Computed values

HSE06 hybrid DFT gives La at the Hf position (La_Hf) in m-HfO2 (remark: the host may rearrange around La_Hf(+2); shallow levels aren't counted) a highest stable charge state of 2 e.
HSE06 hybrid DFT predicts that Ti on Si's site next to interstitial C in 4H-SiC (space group P63mc) (remark: shallow levels aren't counted) has a highest stable charge state of 2 e and a lowest stable charge state of -2 e.
HSE06 hybrid DFT predicts that La at the Zr position complexed with Cl at the O position (La_Zr–Cl_O) in monoclinic ZrO2 (space group P21/c) (remark: shallow levels aren't counted) has a highest stable charge state of 4 e and a lowest stable charge state of -1 e.
HSE06 hybrid DFT predicts that Li at the Al position (Li_Al) in alpha-Al2O3 (space group R-3c) (remark: the host may rearrange around Li_Al(+2); shallow levels aren't counted) has a highest stable charge state of 2 e.